Calculated properties

According to r2SCAN, CaPt3P (P4/nmm) has a room-temperature resistivity of 73.0 μΩ cm.
At the r2SCAN level, Pd6ScO8 (Fm-3m) shows a room-temperature resistivity of 73.0 μΩ cm.
At the PBEsol level, L12 MnZn3 (Pm-3m, #221) shows a room-temperature resistivity of 16.0 μΩ cm.
Experimentally, CuZn (Pm-3m) has a resistivity of 5 μΩ cm. According to r2SCAN, beta-brass (CuZn) (Pm-3m) has a room-temperature resistivity of 3.9 μΩ cm.